DFT results

According to PBEsol, tetragonal AlBP₂ (space group P-4m2) has a lattice constant a of 3.472 Å, a lattice constant c of 5.221 Å, a density of 2.631 g/cm³, a mean distance to the nearest neighbour of 2.112 Å, a shortest distance from B to its first shell of neighbours of 2.044 Å and a longest distance from B to its first shell of neighbours of 2.044 Å.